First-principles data

According to SevenNet-l3i5 (machine-learned potential), CaLuSe2 in R-3m has a formation energy of -1.80 eV per atom.

According to SCAN+rVV10, Cs2AsBr5 in I4mm has a formation energy of -1.49 eV per atom.

According to DFT-r2SCAN, TiWSi in Pnma has a formation energy of -0.58 eV per atom.

According to DFT-PBEsol, Zn3BiI3 in Pm has a formation energy of -0.39 eV per atom.

According to RPA@r²SCAN, Ti2Al in P-62m has a formation energy of -0.26 eV per atom.

According to DFT (LDA), SrZrAg2Zn2 in P-3m1 has a formation energy of -0.23 eV per atom.

According to AM05, RhCo5 in P4/mmm (remark: doubtful: it includes the strain energy of another functional's geometry) has a formation energy of 0.08 eV per atom.

At the DFT (LDA) level, Na3MoO3F3 in R3 shows a formation energy of -2.67 eV per atom.

At the optB88-vdW level, TiRh2 in Cmmm shows a formation energy of -0.74 eV per atom.

According to SevenNet-0 (machine-learned potential), Ca2Rh3Pt2B4 in Fmmm has a formation energy of -0.67 eV per atom.

At the DFT-r2SCAN level, TiReS3Se in P3m1 (remark: doubtful: it includes the strain energy of another functional's geometry) shows a formation energy of -0.81 eV per atom.

According to DFT (LDA), CuInGa4O8 in F-43m (remark: doubtful: it includes the strain energy of another functional's geometry) has a formation energy of -1.86 eV per atom.